First-principles data

## CoSe2Ti6 (P-62m)
SevenNet-l3i5 (machine-learned potential) results
formation energy: -0.68 eV per atom

## CHfN2Ti2 (P-3m1), P_N center (site 3 of 3), 1 in every 16 substituted
HISS results
density of states within about 0.4 eV of the Fermi level: 0.258 states/eV per atom

## AsSeCl (P21/m)
rev-vdW-DF2 results
calculated band gap: 1.07 eV

## ordered Mg0.8Zn0.2Cu(110) surface (P4/mmm), 8.7 Å slab
r²SCAN results
density of states within about 0.2 eV of the Fermi level: 0.369 states/eV per atom